| Formula | Symmetry | Functional | Average volume per atom [Å^3/atom] |
|---|---|---|---|
| CuAu5Ga2 | I4/mmm | DFT-r2SCAN | 16.4 |